Calculated properties

- reaction Ni(tmeda)(CH3)Cl* + H* → Ni(tmeda)Cl* + CH4* on Al-terminated Ni2Al3(10-11), tmeda: tetramethylethylenediamine: harmonic transition-state theory on optB88-vdW//rev-vdW-DF2 (remark: the same calculation in rev-vdW-DF2 missed its lab check on barriers; the barrier may be far too high, as the path may not begin at the reactant's lowest pose; only an estimate, as no saddle converged; further bonds break past the saddle) log10(k_rev/s⁻¹) at 300 °C, per site at unit coverages -14.1
- O vacancy in the near-interface region of crystalline monoclinic ZrO2(001) on amorphous SiO2, 2.6 Å into monoclinic ZrO2 from interface 2, site bonded to 4 Zr: HSE06 (remark: one site in one model; this method missed its lab check) vertical +1→0 transition level above the VBM of monoclinic ZrO2 4.94 eV, relaxation energy after the vertical transition from charge +1 to 0 0.98 eV, vertical 0→+1 transition level above the VBM of monoclinic ZrO2 2.93 eV, relaxation energy after the vertical transition from charge 0 to +1 1.03 eV, ΔQ between the relaxed geometries of charge states +1 and 0 3.1 amu^½ Å